Simulation summary

[DFT-r2SCAN] zinc indium gallium telluride ZnInGaTe₄ (I4̄, No. 82): lowest optical phonon at the zone centre (negative if imaginary) = 54.56 cm⁻¹
[N12] Ba₂CrSbO₆ (Fm3̄m, No. 225): magnetic moment = 0.3 μB per atom